Mg-Fe-Pd-In compound Mg<sub>6</sub>FePd<sub>5</sub>In<sub>2</sub> in P1, closely spaced dopants by SOGGA (remark: doubtful: it includes the strain energy of another functional's geometry) -> interaction energy of the pair (negative for attraction) -0.362 eV
Hf-Ag-Au-In compound Hf<sub>8</sub>AgAu<sub>7</sub>In<sub>8</sub> in P-4m2, two solute atoms far from each other by DFT (PBEsol) -> interaction energy of the pair (negative for attraction) -0.002 eV
TiCo7Al8 in Cmmm, middle pair by BEEF-vdW (remark: doubtful: it includes the strain energy of another functional's geometry) -> interaction energy of the pair (negative for attraction) -0.407 eV
InAg8Te6 in P1, far pair by PET-OMAD-S (machine-learned potential) (remark: doubtful: the cells may differ in a second way, such as a distortion that only some of them made, so their differences needn't come from the stated change) -> interaction energy of the pair (negative for attraction) 0.005 eV